Computed values

According to DFT (LDA), δ′-dititanium nitride(001) surface (8.8 Å thick) has a density of states within about 0.2 eV of the Fermi level of 0.543 states/eV per atom.
At the DFT-PBEsol level, alpha-titanium(0001) surface (13.9 Å thick) shows a density of states within about 0.2 eV of the Fermi level of 1.523 states/eV per atom.